Relaxed structures from a DFT study of Pb at the coincidence interface of Cu(111) with N-terminated TiN(111)

They can include metastable forms and reference structures, such as a clean host or a free molecule. Learned potentials proposed many of the starting structures, and made any amorphous part.

A periodic cell (Cu83N36PbTi27), relaxed in r2SCAN with the first 30 atoms held:
147
Lattice="7.5849 4.3791 0 -7.5849 4.3791 0 0 0 22.9093" pbc="T T T"
Ti -0.851 1.461 18.439
Ti -3.37 2.925 18.439
Ti 1.687 2.925 18.439
Ti -5.907 4.39 18.439
Ti -0.851 4.391 18.439
Ti 4.206 4.391 18.439
Ti -3.379 5.839 18.439
Ti 1.677 5.84 18.439
Ti -0.841 7.304 18.439
N -5.062 2.926 19.383
N -0.005 2.925 19.383
N 5.052 2.926 19.383
N -0.005 0.006 19.515
N -2.533 1.466 19.525
N 2.523 1.466 19.525
N -2.533 4.385 19.515
N 2.523 4.385 19.515
N -0.005 5.845 19.525
Cu -1.255 0.756 21.129
Cu -2.557 2.927 21.129
Cu 2.499 2.927 21.129
Cu -6.315 5.093 21.129
Cu -3.784 5.135 21.129
Cu -1.259 5.093 21.129
Cu 1.273 5.135 21.129
Cu 3.798 5.093 21.129
Cu -0.029 7.306 21.129
Cu -5.062 2.926 21.278
Cu -0.005 2.925 21.278
Cu 5.052 2.926 21.278
Cu -0.005 0.006 0.258
Cu -1.285 2.197 0.305
Cu 1.265 2.184 0.3
Cu 3.774 2.195 0.299
Cu -5.055 4.396 0.3
Cu -2.535 4.385 0.257
Cu -0.001 4.397 0.305
Cu 2.522 4.383 0.257
Cu 5.06 4.397 0.305
Cu -1.262 6.564 0.305
Cu 1.246 6.572 0.305
Cu 3.792 6.561 0.305
Cu -0.006 1.465 2.338
Cu 2.525 1.467 2.346
Cu -6.325 3.658 2.338
Cu -3.794 3.655 2.338
Cu -1.279 3.664 2.344
Cu 1.262 3.656 2.338
Cu 3.789 3.659 2.338
Cu 6.329 3.662 2.344
Cu -2.533 5.844 2.338
Cu 2.523 5.832 2.344
Cu -2.532 1.467 2.363
Cu -0.004 5.846 2.362
Cu -1.26 0.746 4.406
Cu 1.261 0.737 4.381
Cu -2.541 2.929 4.405
Cu -0.023 2.939 4.381
Cu 2.527 2.93 4.38
Cu 5.075 2.94 4.382
Cu -3.792 5.116 4.381
Cu -1.273 5.125 4.405
Cu 1.258 5.106 4.405
Cu 3.794 5.108 4.405
Cu 0.008 7.308 4.405
Cu 2.526 7.283 4.381
Cu 1.209 2.225 6.383
Cu 3.838 2.227 6.382
Cu -5.059 4.327 6.383
Cu -0.004 0.008 6.455
Cu -1.289 2.206 6.465
Cu -2.534 4.386 6.455
Cu -0.02 4.399 6.463
Cu 2.525 4.385 6.455
Cu 5.071 4.399 6.465
Cu -1.249 6.584 6.463
Cu 1.257 6.555 6.463
Cu 3.79 6.554 6.465
Cu -0.113 1.45 8.542
Cu -3.726 3.571 8.543
Cu 6.319 3.649 8.539
Cu -1.263 3.661 8.538
Cu 1.226 3.749 8.538
Cu 3.827 3.758 8.542
Cu -2.435 5.83 8.538
Cu 2.517 5.848 8.539
Cu 1.197 7.958 8.537
Cu -2.533 1.466 8.583
Pb 2.523 1.465 8.596
Cu -0.005 5.845 8.583
Cu -5.063 2.929 10.505
Cu -0.001 2.925 10.505
Cu 5.048 2.922 10.505
Cu -2.492 2.909 10.65
Cu 6.28 5.086 10.649
Cu -1.261 5.127 10.651
Cu 1.24 5.118 10.65
Cu 3.778 5.159 10.65
Cu -0.001 7.287 10.651
Cu 1.192 0.721 10.772
Cu 2.543 2.988 10.774
Cu -3.754 5.066 10.774
N -2.53 1.466 12.267
N 2.526 1.465 12.284
N -2.525 4.379 12.277
N 2.529 4.395 12.277
N 7.573 4.383 12.277
N -0.002 5.845 12.268
N -5.057 2.932 12.403
N 0.002 2.921 12.403
N 5.048 2.924 12.403
Ti -1.692 2.925 13.344
Ti 0.842 4.392 13.349
Ti 5.898 4.391 13.345
Ti -1.684 5.843 13.348
Ti 3.372 5.843 13.345
Ti 0.835 7.304 13.347
Ti 0.842 1.467 13.378
Ti 3.368 2.925 13.379
Ti -4.217 4.389 13.38
N -0.849 1.464 14.671
N -3.371 2.925 14.671
N 1.682 2.928 14.673
N -5.904 4.384 14.673
N -0.847 4.387 14.667
N 4.21 4.388 14.671
N -3.372 5.845 14.673
N 1.682 5.843 14.667
N -0.843 7.305 14.667
Ti -0.001 0.004 15.895
Ti -2.532 1.466 15.893
Ti 2.525 1.466 15.901
Ti -5.062 2.925 15.896
Ti -0.003 2.927 15.895
Ti 5.054 2.924 15.896
Ti -2.53 4.388 15.896
Ti 2.521 4.385 15.896
Ti -0.004 5.845 15.894
N 0.839 1.464 17.122
N -1.692 2.925 17.121
N 3.366 2.926 17.122
N -4.216 4.386 17.122
N 0.839 4.388 17.122
N 5.896 4.388 17.121
N -1.688 5.844 17.122
N 3.368 5.844 17.121
N 0.836 7.304 17.122

A periodic cell (Cu83N36PbTi27), relaxed in r2SCAN with the first 30 atoms held:
147
Lattice="7.5849 4.3791 0 -7.5849 4.3791 0 0 0 22.9093" pbc="T T T"
Ti -0.851 1.461 18.439
Ti -3.37 2.925 18.439
Ti 1.687 2.925 18.439
Ti -5.907 4.39 18.439
Ti -0.851 4.391 18.439
Ti 4.206 4.391 18.439
Ti -3.379 5.839 18.439
Ti 1.677 5.84 18.439
Ti -0.841 7.304 18.439
N -5.062 2.926 19.383
N -0.005 2.925 19.383
N 5.052 2.926 19.383
N -0.005 0.006 19.515
N -2.533 1.466 19.525
N 2.523 1.466 19.525
N -2.533 4.385 19.515
N 2.523 4.385 19.515
N -0.005 5.845 19.525
Cu -1.255 0.756 21.129
Cu -2.557 2.927 21.129
Cu 2.499 2.927 21.129
Cu -6.315 5.093 21.129
Cu -3.784 5.135 21.129
Cu -1.259 5.093 21.129
Cu 1.273 5.135 21.129
Cu 3.798 5.093 21.129
Cu -0.029 7.306 21.129
Cu -5.062 2.926 21.278
Cu -0.005 2.925 21.278
Cu 5.052 2.926 21.278
Cu -0.002 0.005 0.261
Cu -3.786 2.187 0.305
Cu -1.278 2.198 0.303
Cu 1.269 2.185 0.299
Cu 3.775 2.198 0.302
Cu -5.052 4.395 0.306
Cu -2.533 4.388 0.261
Cu 0.004 4.4 0.298
Cu 2.527 4.387 0.254
Cu 5.063 4.4 0.305
Cu -1.262 6.566 0.306
Cu 1.248 6.574 0.302
Cu 0.005 1.464 2.337
Cu -6.321 3.652 2.345
Cu -1.264 3.668 2.337
Cu 1.273 3.662 2.329
Cu 3.795 3.667 2.337
Cu 2.533 5.846 2.337
Cu -2.537 5.851 2.346
Cu -2.515 1.477 2.358
Cu 2.529 1.467 2.353
Cu -3.785 3.661 2.352
Cu 6.328 3.662 2.352
Cu -0.001 5.85 2.353
Cu -1.242 0.748 4.407
Cu -5.044 2.923 4.408
Cu -2.509 2.944 4.407
Cu 0.009 2.934 4.376
Cu 2.539 2.932 4.378
Cu 5.057 2.943 4.409
Cu -6.313 5.096 4.381
Cu -3.797 5.124 4.41
Cu -1.28 5.137 4.383
Cu 1.273 5.126 4.378
Cu 3.824 5.137 4.379
Cu 0.002 7.301 4.409
Cu 1.273 2.134 6.378
Cu -0.048 4.428 6.378
Cu 2.597 4.429 6.364
Cu -3.758 2.215 6.462
Cu -1.251 2.209 6.473
Cu 3.794 2.203 6.47
Cu -5.047 4.377 6.471
Cu -2.538 4.405 6.459
Cu 5.09 4.412 6.463
Cu -1.27 6.589 6.473
Cu 1.266 6.581 6.468
Cu 0.009 8.752 6.458
Cu -6.319 3.679 8.541
Cu -3.774 3.665 8.545
Pb 1.3 3.671 8.537
Cu 3.912 3.68 8.532
Cu 6.341 3.661 8.543
Cu -2.523 5.844 8.543
Cu 2.588 5.944 8.528
Cu -0.048 1.38 8.552
Cu -2.517 1.48 8.587
Cu -1.358 3.678 8.552
Cu -4.992 5.765 8.603
Cu -0.037 5.942 8.606
Cu -5.064 2.948 10.509
Cu -2.512 7.297 10.511
Cu -0.084 2.887 10.562
Cu 3.767 5.134 10.644
Cu 1.254 0.763 10.662
Cu -2.539 2.911 10.663
Cu -3.784 5.081 10.663
Cu -1.276 5.14 10.661
Cu 6.278 5.09 10.657
Cu 0.015 7.342 10.66
Cu 2.608 2.889 10.758
Cu 1.241 5.168 10.772
N -0.003 0.005 12.263
N -2.532 1.464 12.27
N 2.525 1.463 12.281
N -2.534 4.384 12.263
N 2.525 4.383 12.269
N -0.009 5.843 12.285
N -5.061 2.926 12.404
N 0 2.928 12.429
N 5.049 2.922 12.405
Ti -1.7 2.926 13.35
Ti 5.898 4.39 13.345
Ti 3.37 5.839 13.347
Ti 0.843 1.457 13.355
Ti 3.366 2.927 13.377
Ti -4.215 4.392 13.351
Ti 0.843 4.389 13.38
Ti -1.687 5.84 13.35
Ti 0.833 7.306 13.351
N -0.849 1.462 14.67
N -3.373 2.925 14.668
N 1.682 2.924 14.676
N -5.904 4.386 14.669
N -0.851 4.385 14.673
N 4.21 4.387 14.668
N -3.376 5.842 14.671
N 1.682 5.845 14.67
N -0.845 7.304 14.668
Ti -0.006 0.004 15.894
Ti -2.534 1.463 15.893
Ti 2.522 1.466 15.898
Ti -5.062 2.924 15.893
Ti -0.004 2.924 15.897
Ti 5.054 2.926 15.896
Ti -2.533 4.386 15.894
Ti 2.525 4.387 15.899
Ti -0.004 5.845 15.897
N 0.838 1.463 17.122
N -1.693 2.925 17.12
N 3.365 2.925 17.122
N -4.217 4.386 17.121
N 0.839 4.387 17.122
N 5.896 4.387 17.121
N -1.689 5.843 17.122
N 3.368 5.844 17.122
N 0.836 7.305 17.121

A periodic cell (Cu83N36PbTi27), relaxed in r2SCAN with the first 30 atoms held:
147
Lattice="7.5849 4.3791 0 -7.5849 4.3791 0 0 0 22.9093" pbc="T T T"
Ti -0.851 1.461 18.439
Ti -3.37 2.925 18.439
Ti 1.687 2.925 18.439
Ti -5.907 4.39 18.439
Ti -0.851 4.391 18.439
Ti 4.206 4.391 18.439
Ti -3.379 5.839 18.439
Ti 1.677 5.84 18.439
Ti -0.841 7.304 18.439
N -5.062 2.926 19.383
N -0.005 2.925 19.383
N 5.052 2.926 19.383
N -0.005 0.006 19.515
N -2.533 1.466 19.525
N 2.523 1.466 19.525
N -2.533 4.385 19.515
N 2.523 4.385 19.515
N -0.005 5.845 19.525
Cu -1.255 0.756 21.129
Cu -2.557 2.927 21.129
Cu 2.499 2.927 21.129
Cu -6.315 5.093 21.129
Cu -3.784 5.135 21.129
Cu -1.259 5.093 21.129
Cu 1.273 5.135 21.129
Cu 3.798 5.093 21.129
Cu -0.029 7.306 21.129
Cu -5.062 2.926 21.278
Cu -0.005 2.925 21.278
Cu 5.052 2.926 21.278
Cu -0.001 0.004 0.256
Cu -1.279 2.193 0.301
Cu 1.271 2.183 0.296
Cu 3.777 2.194 0.296
Cu -5.051 4.392 0.3
Cu -2.53 4.383 0.256
Cu 0.005 4.396 0.299
Cu 2.527 4.382 0.251
Cu 5.064 4.396 0.299
Cu -1.258 6.56 0.3
Cu 1.25 6.572 0.302
Cu 3.798 6.561 0.3
Cu 0.007 1.46 2.33
Cu -3.785 3.648 2.34
Cu -6.319 3.651 2.339
Cu -1.266 3.656 2.338
Cu 1.271 3.655 2.328
Cu 3.796 3.656 2.327
Cu -5.052 5.84 2.341
Cu -2.53 5.838 2.33
Cu 2.53 5.832 2.33
Cu -1.253 8.033 2.337
Cu -2.522 1.463 2.352
Cu 0.001 5.841 2.354
Cu -1.235 0.742 4.378
Cu -2.52 2.919 4.4
Cu 0.011 2.927 4.377
Cu 2.539 2.922 4.365
Cu 5.067 2.925 4.377
Cu -6.306 5.108 4.377
Cu -3.786 5.107 4.379
Cu -1.273 5.12 4.383
Cu 1.271 5.108 4.384
Cu 3.806 5.108 4.38
Cu 0.01 7.298 4.399
Cu 2.537 7.277 4.382
Cu 1.282 2.186 6.412
Cu -5.042 4.328 6.395
Cu -7.548 4.382 6.438
Cu -2.538 4.38 6.442
Cu -0.033 4.408 6.401
Cu 2.543 4.377 6.41
Cu 5.122 4.409 6.395
Cu -3.781 6.568 6.412
Cu -1.239 2.206 6.45
Cu 1.266 6.548 6.462
Cu 3.813 6.544 6.457
Cu -1.261 6.58 6.455
Cu 1.181 3.706 8.357
Cu 3.925 3.722 8.354
Cu -5.037 5.712 8.382
Cu -2.466 1.486 8.544
Cu 0.026 1.459 8.502
Cu -3.767 3.603 8.506
Cu -1.286 3.687 8.507
Cu -2.527 5.838 8.505
Cu 2.536 5.813 8.523
Cu 1.281 8.004 8.508
Cu -1.194 8.051 8.502
Cu -0.016 5.86 8.56
Pb 2.579 2.945 10.434
Cu -5.048 2.919 10.49
Cu -0.036 2.953 10.468
Cu -2.428 7.334 10.473
Cu -1.233 0.739 10.624
Cu -2.456 2.937 10.627
Cu -6.344 5.046 10.612
Cu -3.742 4.987 10.585
Cu -1.268 5.154 10.631
Cu 1.206 5.199 10.637
Cu 3.876 5.258 10.604
Cu 0.021 7.317 10.626
N -0.003 0.008 12.26
N -2.536 1.469 12.262
N -2.535 4.386 12.253
N -0.004 5.844 12.271
N 2.523 1.46 12.361
N -5.058 2.928 12.398
N 0.01 2.927 12.389
N 5.025 2.926 12.398
N 2.523 4.396 12.363
Ti -1.685 2.928 13.337
Ti 5.895 4.389 13.323
Ti -1.69 5.845 13.331
Ti 0.834 7.308 13.339
Ti 0.84 1.463 13.363
Ti -4.211 4.387 13.356
Ti 0.839 4.394 13.37
Ti 3.371 5.85 13.359
Ti 3.376 2.927 13.458
N -0.854 1.464 14.664
N -3.369 2.928 14.671
N 1.67 2.926 14.693
N -5.907 4.383 14.676
N -0.855 4.388 14.665
N 4.216 4.394 14.682
N -3.37 5.838 14.682
N 1.678 5.85 14.677
N -0.847 7.307 14.661
Ti -0.008 0.006 15.89
Ti -2.534 1.463 15.894
Ti 2.519 1.463 15.912
Ti -5.065 2.926 15.897
Ti -0.008 2.926 15.898
Ti 5.058 2.927 15.904
Ti -2.534 4.39 15.895
Ti 2.519 4.39 15.912
Ti -0.008 5.846 15.893
N 0.835 1.463 17.123
N -1.693 2.926 17.121
N 3.365 2.926 17.125
N -4.218 4.385 17.124
N 0.835 4.389 17.124
N 5.896 4.388 17.123
N -1.688 5.844 17.124
N 3.367 5.847 17.125
N 0.834 7.305 17.119

A periodic cell (Cu83N36PbTi27), relaxed in r2SCAN with the first 30 atoms held:
147
Lattice="7.5849 4.3791 0 -7.5849 4.3791 0 0 0 22.9093" pbc="T T T"
Ti -0.851 1.461 18.439
Ti -3.37 2.925 18.439
Ti 1.687 2.925 18.439
Ti -5.907 4.39 18.439
Ti -0.851 4.391 18.439
Ti 4.206 4.391 18.439
Ti -3.379 5.839 18.439
Ti 1.677 5.84 18.439
Ti -0.841 7.304 18.439
N -5.062 2.926 19.383
N -0.005 2.925 19.383
N 5.052 2.926 19.383
N -0.005 0.006 19.515
N -2.533 1.466 19.525
N 2.523 1.466 19.525
N -2.533 4.385 19.515
N 2.523 4.385 19.515
N -0.005 5.845 19.525
Cu -1.255 0.756 21.129
Cu -2.557 2.927 21.129
Cu 2.499 2.927 21.129
Cu -6.315 5.093 21.129
Cu -3.784 5.135 21.129
Cu -1.259 5.093 21.129
Cu 1.273 5.135 21.129
Cu 3.798 5.093 21.129
Cu -0.029 7.306 21.129
Cu -5.062 2.926 21.278
Cu -0.005 2.925 21.278
Cu 5.052 2.926 21.278
Cu -0.006 0.003 0.256
Cu -1.283 2.195 0.297
Cu 1.265 2.184 0.297
Cu 3.774 2.195 0.302
Cu -5.055 4.396 0.303
Cu -2.535 4.385 0.256
Cu 0.001 4.397 0.297
Cu 2.525 4.385 0.256
Cu 5.058 4.397 0.303
Cu -1.264 6.563 0.303
Cu 1.246 6.574 0.303
Cu 3.793 6.563 0.303
Cu -2.529 1.469 2.348
Cu -0.006 1.459 2.329
Cu 2.519 1.468 2.348
Cu -6.329 3.654 2.342
Cu -3.796 3.659 2.343
Cu -1.274 3.66 2.328
Cu 1.266 3.658 2.327
Cu 3.788 3.66 2.342
Cu 6.32 3.652 2.343
Cu -2.538 5.843 2.343
Cu -0.005 5.84 2.348
Cu 2.525 5.842 2.342
Cu -1.261 0.735 4.382
Cu 1.256 0.734 4.384
Cu -5.06 2.927 4.406
Cu -2.531 2.933 4.383
Cu -0.003 2.927 4.365
Cu 2.524 2.933 4.382
Cu 5.053 2.927 4.407
Cu -3.815 5.127 4.388
Cu -1.273 5.112 4.383
Cu 1.265 5.114 4.383
Cu 3.809 5.128 4.386
Cu -0.003 7.283 4.388
Cu -1.27 2.198 6.418
Cu 1.26 2.195 6.418
Cu -2.584 4.414 6.396
Cu -0.002 4.388 6.418
Cu 2.575 4.416 6.394
Cu -0.004 8.707 6.395
Cu -3.779 2.213 6.464
Cu 3.767 2.215 6.462
Cu -5.083 4.393 6.463
Cu 5.08 4.395 6.461
Cu -1.275 6.548 6.461
Cu 1.264 6.553 6.464
Cu -0.01 1.326 8.355
Cu -1.387 3.735 8.355
Cu 1.389 3.723 8.354
Cu -3.821 3.677 8.524
Cu 3.828 3.694 8.515
Cu -2.582 5.862 8.516
Cu 2.555 5.86 8.524
Cu -1.253 7.985 8.515
Cu 1.258 8.004 8.524
Cu -2.52 1.48 8.558
Cu 2.51 1.471 8.559
Cu 0.003 5.831 8.56
Pb -0.002 2.928 10.348
Cu -5.059 2.928 10.494
Cu 5.054 2.928 10.49
Cu 2.64 2.943 10.609
Cu 6.277 5.01 10.608
Cu -3.826 5.11 10.637
Cu 3.8 5.148 10.637
Cu -1.337 5.208 10.61
Cu 0.019 7.283 10.638
Cu -2.605 2.94 10.65
Cu -6.296 5.046 10.652
Cu 1.31 5.176 10.652
N -0.002 0.014 12.264
N -2.525 1.474 12.27
N 2.515 1.467 12.27
N -2.525 4.382 12.264
N 2.519 4.382 12.264
N 0.001 5.836 12.27
N -5.06 2.926 12.398
N 5.054 2.926 12.394
N -0.003 2.927 12.521
Ti 3.36 2.927 13.335
Ti -4.213 4.393 13.341
Ti 5.9 4.395 13.335
Ti -1.684 5.839 13.335
Ti 3.371 5.841 13.34
Ti 0.833 7.306 13.342
Ti 0.854 1.443 13.4
Ti -1.717 2.927 13.4
Ti 0.854 4.412 13.4
N -0.851 1.458 14.683
N -3.381 2.926 14.673
N 1.692 2.926 14.684
N -5.9 4.38 14.672
N -0.851 4.394 14.683
N 4.209 4.387 14.664
N -3.375 5.844 14.664
N 1.685 5.851 14.673
N -0.844 7.306 14.664
Ti -0.007 0.004 15.899
Ti -2.532 1.462 15.898
Ti 2.527 1.467 15.899
Ti -5.061 2.926 15.891
Ti -0.004 2.926 15.909
Ti 5.053 2.926 15.889
Ti -2.533 4.389 15.898
Ti 2.528 4.385 15.898
Ti -0.007 5.847 15.899
N 0.84 1.463 17.123
N -1.693 2.926 17.123
N 3.367 2.926 17.12
N -4.216 4.388 17.123
N 0.84 4.388 17.123
N 5.895 4.386 17.121
N -1.69 5.845 17.121
N 3.368 5.843 17.123
N 0.835 7.305 17.123

A slab (Cu84N36PbTi27), relaxed in r2SCAN with the first 30 atoms held:
148
Lattice="7.5849 4.3791 0 -7.5849 4.3791 0 0 0 34.14" pbc="T T F"
Ti -0.851 1.46 12.562
Ti -3.37 2.925 12.562
Ti 1.687 2.925 12.562
Ti -5.908 4.39 12.562
Ti -0.851 4.39 12.562
Ti 4.206 4.39 12.562
Ti -3.38 5.839 12.562
Ti 1.677 5.839 12.562
Ti -0.842 7.304 12.562
N -5.062 2.925 13.506
N -0.005 2.925 13.506
N 5.052 2.925 13.506
N -0.005 0.006 13.638
N -2.534 1.465 13.649
N 2.523 1.465 13.649
N -2.534 4.385 13.638
N 2.523 4.385 13.638
N -0.005 5.844 13.649
Cu -1.256 0.756 15.253
Cu -2.558 2.927 15.253
Cu 2.499 2.927 15.253
Cu -6.316 5.093 15.253
Cu -3.784 5.134 15.253
Cu -1.259 5.093 15.253
Cu 1.273 5.135 15.253
Cu 3.798 5.093 15.253
Cu -0.029 7.306 15.253
Cu -5.062 2.925 15.401
Cu -0.005 2.925 15.401
Cu 5.052 2.925 15.401
Pb 1.681 2.924 4.796
N 0.006 0.025 6.511
N -2.535 1.468 6.481
N 2.502 1.502 6.459
N -5.058 2.925 6.481
N 0.038 2.925 6.46
N 5.029 2.925 6.511
N 2.502 4.347 6.459
N -2.535 4.381 6.481
N 0.006 5.825 6.511
Ti -1.701 2.924 7.314
Ti -4.214 4.376 7.314
Ti 5.894 4.386 7.337
Ti -1.691 5.843 7.337
Ti 3.371 5.852 7.314
Ti 0.839 7.303 7.337
Ti 0.819 1.432 7.433
Ti 3.405 2.924 7.433
Ti 0.819 4.417 7.432
N -0.848 1.469 8.807
N -3.375 2.925 8.781
N 1.682 2.925 8.842
N -5.901 4.389 8.808
N -0.848 4.38 8.808
N 4.203 4.388 8.808
N -3.382 5.841 8.807
N 1.684 5.84 8.808
N -0.847 7.304 8.817
Ti -2.532 1.463 9.997
Ti 2.524 1.464 10.022
Ti -5.063 2.924 9.998
Ti -0.005 2.924 10.023
Ti 5.06 2.924 10.015
Ti -2.532 4.386 9.997
Ti 2.524 4.384 10.022
Ti 7.576 4.376 10.014
Ti -0.009 5.851 10.015
N 0.837 1.463 11.241
N -1.693 2.924 11.234
N 3.369 2.924 11.241
N -4.217 4.38 11.234
N 0.836 4.386 11.241
N 5.893 4.386 11.238
N -1.691 5.842 11.238
N 3.369 5.847 11.234
N 0.841 7.303 11.237
Cu -0.005 0.007 17.307
Cu -2.533 4.387 17.307
Cu 2.524 4.387 17.307
Cu -1.281 2.198 17.353
Cu 1.265 2.186 17.354
Cu 3.775 2.198 17.353
Cu -5.054 4.398 17.353
Cu 0.003 4.398 17.353
Cu 5.059 4.397 17.353
Cu -1.263 6.565 17.354
Cu 1.247 6.577 17.354
Cu 3.793 6.565 17.354
Cu -2.533 1.469 19.422
Cu -0.006 1.464 19.408
Cu 2.523 1.469 19.423
Cu -6.329 3.662 19.407
Cu -3.792 3.66 19.407
Cu -1.272 3.662 19.407
Cu 1.264 3.66 19.407
Cu 3.785 3.662 19.407
Cu 6.321 3.66 19.407
Cu -2.534 5.843 19.408
Cu -0.005 5.848 19.423
Cu 2.522 5.843 19.408
Cu -1.266 0.741 21.479
Cu 1.26 0.741 21.48
Cu -5.059 2.931 21.47
Cu -2.531 2.932 21.479
Cu -0.002 2.931 21.47
Cu 2.526 2.932 21.479
Cu 5.054 2.931 21.47
Cu -3.794 5.12 21.479
Cu -1.268 5.12 21.48
Cu 1.262 5.12 21.479
Cu 3.789 5.12 21.48
Cu -0.003 7.311 21.479
Cu -0.003 0.013 23.544
Cu -3.796 2.203 23.542
Cu -1.266 2.203 23.542
Cu 1.261 2.203 23.542
Cu 3.791 2.203 23.542
Cu -5.059 4.392 23.542
Cu -2.531 4.392 23.543
Cu -0.003 4.392 23.542
Cu 2.525 4.392 23.543
Cu 5.054 4.392 23.542
Cu -1.268 6.582 23.542
Cu 1.262 6.582 23.542
Cu -2.528 1.475 25.601
Cu 0 1.475 25.602
Cu 2.529 1.475 25.601
Cu -6.32 3.665 25.602
Cu -3.792 3.665 25.602
Cu -1.264 3.665 25.602
Cu 1.264 3.665 25.602
Cu 3.793 3.665 25.602
Cu 6.321 3.665 25.602
Cu -2.528 5.854 25.602
Cu 0 5.855 25.601
Cu 2.529 5.854 25.602
Cu -1.266 0.745 27.643
Cu 1.263 0.745 27.643
Cu -5.058 2.935 27.643
Cu -2.53 2.935 27.643
Cu -0.001 2.935 27.643
Cu 2.527 2.935 27.643
Cu 5.055 2.935 27.643
Cu -3.794 5.124 27.643
Cu -1.266 5.124 27.643
Cu 1.263 5.124 27.643
Cu 3.791 5.124 27.643
Cu -0.001 7.314 27.643

A slab (Cu84N36PbTi27), relaxed in r2SCAN with the first 30 atoms held:
148
Lattice="7.5849 4.3791 0 -7.5849 4.3791 0 0 0 34.14" pbc="T T F"
Ti -0.851 1.46 12.562
Ti -3.37 2.925 12.562
Ti 1.687 2.925 12.562
Ti -5.908 4.39 12.562
Ti -0.851 4.39 12.562
Ti 4.206 4.39 12.562
Ti -3.38 5.839 12.562
Ti 1.677 5.839 12.562
Ti -0.842 7.304 12.562
N -5.062 2.925 13.506
N -0.005 2.925 13.506
N 5.052 2.925 13.506
N -0.005 0.006 13.638
N -2.534 1.465 13.649
N 2.523 1.465 13.649
N -2.534 4.385 13.638
N 2.523 4.385 13.638
N -0.005 5.844 13.649
Cu -1.256 0.756 15.253
Cu -2.558 2.927 15.253
Cu 2.499 2.927 15.253
Cu -6.316 5.093 15.253
Cu -3.784 5.134 15.253
Cu -1.259 5.093 15.253
Cu 1.273 5.135 15.253
Cu 3.798 5.093 15.253
Cu -0.029 7.306 15.253
Cu -5.062 2.925 15.401
Cu -0.005 2.925 15.401
Cu 5.052 2.925 15.401
Pb -4.217 4.385 4.778
N 0.004 0.005 6.481
N -2.538 1.473 6.481
N -0.009 2.917 6.485
N 5.047 2.917 6.482
N -5.028 2.983 6.474
N -2.6 4.385 6.474
N 2.532 4.384 6.484
N -5.028 5.786 6.473
N -0.009 5.851 6.484
Ti 0.828 1.464 7.325
Ti -1.685 2.915 7.326
Ti 3.372 2.933 7.325
Ti 0.838 4.384 7.32
Ti 5.895 4.384 7.324
Ti 3.372 5.835 7.325
Ti -1.685 5.853 7.326
Ti 0.828 7.304 7.325
Ti -4.218 4.383 7.621
N -0.848 1.465 8.8
N -3.372 2.92 8.831
N 1.685 2.919 8.804
N -5.91 4.386 8.831
N -0.855 4.386 8.805
N 4.208 4.386 8.8
N -3.374 5.848 8.831
N 1.684 5.85 8.804
N -0.846 7.304 8.8
Ti 0.001 0.004 9.999
Ti -2.536 1.47 10
Ti 2.515 1.48 10.037
Ti -0.002 2.929 9.993
Ti 5.049 2.918 10.001
Ti -2.515 4.384 10.037
Ti 2.518 4.384 9.992
Ti -0.001 5.839 9.992
Ti 2.515 7.289 10.037
N 0.831 1.466 11.24
N -1.686 2.918 11.239
N 3.369 2.931 11.239
N -4.219 4.384 11.245
N 0.838 4.384 11.232
N 5.894 4.384 11.232
N -1.685 5.849 11.24
N 3.369 5.838 11.24
N 0.832 7.302 11.239
Cu -2.534 4.38 17.307
Cu 2.522 4.38 17.307
Cu 7.579 4.379 17.307
Cu -1.282 2.191 17.353
Cu 1.264 2.179 17.353
Cu 3.774 2.191 17.353
Cu -5.056 4.391 17.354
Cu 0.001 4.391 17.354
Cu 5.058 4.391 17.354
Cu -1.264 6.558 17.353
Cu 1.246 6.57 17.353
Cu 3.792 6.558 17.353
Cu -0.009 1.451 19.407
Cu 2.521 1.456 19.423
Cu -3.795 3.646 19.408
Cu -1.275 3.648 19.408
Cu 1.262 3.646 19.407
Cu 3.782 3.648 19.407
Cu -2.537 5.83 19.407
Cu -0.007 5.835 19.422
Cu 2.52 5.83 19.407
Cu 5.049 5.835 19.422
Cu -1.267 8.026 19.408
Cu 1.254 8.027 19.408
Cu -2.535 2.912 21.479
Cu -0.006 2.912 21.47
Cu 2.522 2.913 21.479
Cu -6.328 5.101 21.479
Cu -3.798 5.101 21.479
Cu -1.272 5.101 21.479
Cu 1.258 5.101 21.479
Cu 3.785 5.101 21.479
Cu 6.315 5.101 21.479
Cu -2.534 7.291 21.47
Cu -0.006 7.292 21.479
Cu 2.522 7.291 21.47
Cu -1.271 2.179 23.542
Cu 1.256 2.178 23.542
Cu -5.064 4.367 23.542
Cu -2.536 4.367 23.543
Cu -0.007 4.367 23.542
Cu 2.521 4.367 23.543
Cu 5.049 4.367 23.542
Cu -3.799 6.558 23.542
Cu -1.272 6.557 23.542
Cu 1.258 6.558 23.541
Cu 3.784 6.557 23.542
Cu -0.008 8.746 23.543
Cu -0.005 1.447 25.602
Cu -3.798 3.637 25.602
Cu -1.269 3.637 25.602
Cu 1.259 3.637 25.602
Cu 3.787 3.637 25.602
Cu -5.062 5.826 25.601
Cu -2.534 5.826 25.602
Cu -0.005 5.826 25.601
Cu 2.523 5.826 25.602
Cu 5.051 5.826 25.601
Cu -1.27 8.016 25.602
Cu 1.259 8.016 25.602
Cu -2.536 2.904 27.643
Cu -0.007 2.904 27.643
Cu 2.521 2.904 27.643
Cu -6.328 5.094 27.643
Cu -3.8 5.094 27.642
Cu -1.271 5.094 27.642
Cu 1.257 5.094 27.643
Cu 3.785 5.094 27.642
Cu 6.313 5.094 27.643
Cu -2.535 7.284 27.643
Cu -0.007 7.284 27.643
Cu 2.521 7.284 27.643
